{"compound": "Ge(100)-2×1 surface saturated with H–Ge–Ge–OH dimers, all oriented the same way within a row", "system": "Cl atom (in Cl3Zr; bonded to Zr; one of 3 alike) of the adsorbed product of the step O-H* + ZrCl4 → O-ZrCl3* + HCl, 0.78 nm⁻² coverage", "method": "PBEsol ΔSCF on r²SCAN+rVV10 geometries", "remark": "not checked against measurements; the product may have lower forms", "core-level Cl 2p3/2 binding-energy shift (relative to Cl bonded to Zr in gaseous ZrCl4) [eV]": -3.12}
{"compound": "non-crystalline Si3N4 functionalized with NH2 at 4.3 groups/nm² and NH at 4.3 groups/nm²", "system": "Cl atom (bonded to Ta; accepting an H bond from N; one of 5 alike) of intact adsorbed TaCl5, 0.86 nm⁻² coverage", "method": "r²SCAN ΔSCF on r²SCAN+rVV10 geometries", "remark": "not checked against measurements; one small patch, and a learned potential made the glass; the surface is metastable, as it has a lower form; a bond of the surface opens", "core-level Cl 2p3/2 binding-energy shift (relative to Cl bonded to Ta in gaseous TaCl5, a mean over 5 such atoms) [eV]": -3.41, "initial-state part of the Cl 2p3/2 shift (relative to Cl bonded to Ta in gaseous TaCl5, a mean over 5 such atoms) [eV]": -2.44, "final-state (screening) part of the Cl 2p3/2 shift (relative to Cl bonded to Ta in gaseous TaCl5, a mean over 5 such atoms) [eV]": -0.97}
{"compound": "clean AlN(10-10) slab", "system": "Cl atom (in Cl2HSi; bonded to Si, and to Al of the surface) of reacted SiHCl3 (split into Cl2HSi (on Al and N) and Cl (on Al)), 1.08 nm⁻² coverage", "method": "HSE06 ΔSCF on r²SCAN+rVV10 geometries", "remark": "not checked against measurements; other products may be lower", "core-level Cl 2p3/2 binding-energy shift (relative to Cl bonded to Si in gaseous SiHCl3) [eV]": -1.39}
{"compound": "bare Mo(110)", "system": "Cl atom (bonded to Si) of intact adsorbed SiMeCl3, coverage 0.89 per nm²", "method": "PBEsol ΔSCF on r²SCAN+rVV10 geometries", "remark": "not checked against measurements; at best metastable, as a reacted form is lower; the hole is probably overscreened in this small cell; a charge-transfer final state, so the main line may lie higher", "core-level Cl 2p3/2 binding-energy shift (relative to Cl bonded to Si in gaseous SiMeCl3, after adding the adsorbate-free surface's work function) [eV]": -0.83}
{"compound": "adsorbate-free W(110)", "system": "Cl atom (bonded to Al) of intact adsorbed AlCl3, 0.88 nm⁻² coverage", "method": "r²SCAN ΔSCF on r²SCAN+rVV10 geometries", "remark": "not checked against measurements; at best metastable, as a reacted form is lower; a charge-transfer final state, so the main line may lie higher", "core-level Cl 2p3/2 binding-energy shift (relative to Cl bonded to Al in gaseous AlCl3, after adding the adsorbate-free surface's work function) [eV]": -2.97, "final-state (screening) part of the Cl 2p3/2 shift (relative to Cl bonded to Al in gaseous AlCl3, after adding the adsorbate-free surface's work function) [eV]": -2.14}
{"compound": "hydroxylated monoclinic HfO2(001), with 7.6 bridging OH per nm²", "system": "Cl atom (bonded to Cl) of intact adsorbed Cl2, coverage 0.95 per nm²", "method": "r²SCAN ΔSCF on r²SCAN+rVV10 geometries", "remark": "not checked against measurements; less sure, as electrons probably drifted into a level that the hole pulls down", "core-level Cl 2p3/2 binding-energy shift (relative to Cl bonded to Cl in gaseous Cl2) [eV]": -3.29, "final-state (screening) part of the Cl 2p3/2 shift (relative to Cl bonded to Cl in gaseous Cl2) [eV]": -2.52}
{"compound": "(2×2)-O_fcc/Pt(111) at θ_O = 0.25", "system": "Cl atom (bonded to Pt of the surface) of reacted SiMe3Cl (split into C3H9Si (on O) and Cl (on Pt)), 0.94 nm⁻² coverage", "method": "PBEsol ΔSCF on r²SCAN+rVV10 geometries", "remark": "not checked against measurements; other products may be lower", "core-level Cl 2p3/2 binding-energy shift (relative to Cl bonded to Si in gaseous SiMe3Cl, after adding the adsorbate-free surface's work function) [eV]": -2.53}
{"compound": "clean In0.5Ga0.5As(110) slab", "system": "Cl atom (bonded to As of the surface) of reacted Cl2 (split into Cl (on In) and Cl (on As)), 0.69 nm⁻² coverage", "method": "r²SCAN ΔSCF on r²SCAN+rVV10 geometries", "remark": "not checked against measurements; the alloy is an ordered stand-in; other products may be lower", "core-level Cl 2p3/2 binding-energy shift (relative to Cl bonded to Cl in gaseous Cl2) [eV]": -4.37, "initial-state part of the Cl 2p3/2 shift (relative to Cl bonded to Cl in gaseous Cl2) [eV]": -1.36, "final-state (screening) part of the Cl 2p3/2 shift (relative to Cl bonded to Cl in gaseous Cl2) [eV]": -3.01}
{"compound": "hydroxylated (0001) surface of wurtzite ZnO with 5.6 bridging OH groups per nm²", "system": "Cl atom (in ClH2Si; bonded to Si) of reacted SiH2Cl2 (split into ClH2Si (on O) and Cl (on Zn)), 0.92 nm⁻² coverage", "method": "r²SCAN ΔSCF on r²SCAN+rVV10 geometries", "remark": "not checked against measurements; the slab has an unscreened polarization field; other products may be lower", "core-level Cl 2p3/2 binding-energy shift (relative to Cl bonded to Si in gaseous SiH2Cl2) [eV]": -3.30, "initial-state part of the Cl 2p3/2 shift (relative to Cl bonded to Si in gaseous SiH2Cl2) [eV]": -1.94, "final-state (screening) part of the Cl 2p3/2 shift (relative to Cl bonded to Si in gaseous SiH2Cl2) [eV]": -1.36}
{"compound": "clean amorphous Al2O3 surface", "system": "Cl atom (bonded to Al of the surface) of reacted BCl3 (split into BCl2 (on Al and O) and Cl (on Al)), 0.90 nm⁻² coverage", "method": "PBEsol ΔSCF on r²SCAN+rVV10 geometries", "remark": "not checked against measurements; one small patch, and a learned potential made the glass; other products may be lower", "core-level Cl 2p3/2 binding-energy shift (relative to Cl bonded to B in gaseous BCl3) [eV]": -2.53}
{"compound": "hydroxylated monoclinic ZrO2(-111), with 4.5 bridging OH per nm²", "system": "Cl atom (bonded to Si) of intact adsorbed SiH2Cl2, coverage 0.75 per nm²", "method": "PBEsol ΔSCF on r²SCAN+rVV10 geometries", "remark": "not checked against measurements; at best metastable, as a reacted form is lower; a bond of the surface opens", "core-level Cl 2p3/2 binding-energy shift (relative to Cl bonded to Si in gaseous SiH2Cl2) [eV]": -3.48}
{"compound": "clean RuAl(110) slab", "system": "Cl atom (in Cl3Nb; bonded to Nb; Cl-Nb 2.31 Å) of reacted NbCl5 (split into Cl3Nb (on Al and Ru) and 2 × Cl (on Al and Ru)), 1.00 nm⁻² coverage", "method": "PBEsol ΔSCF on r²SCAN+rVV10 geometries", "remark": "not checked against measurements; other products may be lower", "core-level Cl 2p3/2 binding-energy shift (relative to Cl bonded to Nb in gaseous NbCl5, a mean over 5 such atoms, after adding the adsorbate-free surface's work function) [eV]": -2.66}